DFT results

Boltzmann equation in r2SCAN run on O8 Pb3 Sr2 (C2/m, No. 12) finished: r2SCAN BTE coherent share of κ_lat at room temperature = 3.92 %, highest-to-lowest directional ratio of lattice thermal conductivity κ_l at room temperature obtained by solving the BTE with r2SCAN force constants = 1.37, smallest principal value of the lattice thermal conductivity tensor at room temperature calculated with the r²SCAN functional = 4.88 W m-1 K-1, average phonon broadening relative to mode frequency at room temperature from the BTE with the r2SCAN functional = 2.04 %, lattice thermal conductivity (κ_xx + κ_yy + κ_zz)/3 at room temperature (r2SCAN, BTE) = 5.79 W m-1 K-1
Boltzmann equation in r2SCAN run on Ca2Zr3O8 (C2/m) finished: r2SCAN BTE coherent share of κ_lat at room temperature = 5.98 %, highest-to-lowest directional ratio of lattice thermal conductivity κ_l at room temperature obtained by solving the BTE with r2SCAN force constants = 1.58, smallest principal value of the lattice thermal conductivity tensor at room temperature calculated with the r²SCAN functional = 4.65 W m-1 K-1, average phonon broadening relative to mode frequency at room temperature from the BTE with the r2SCAN functional = 2.06 %, lattice thermal conductivity (κ_xx + κ_yy + κ_zz)/3 at room temperature (r2SCAN, BTE) = 6.25 W m-1 K-1